Simulation summary

| compound | symmetry | method | remark | enthalpy of mixing ΔH_mix from the Pm-3m end members Ni3Al and Co3Al [meV atom⁻¹] |
|---|---|---|---|---|
| Co2NiAl | P4/mmm | PBEsol+SOC | doubtful: it includes the strain energy of another functional's geometry | 3.768 |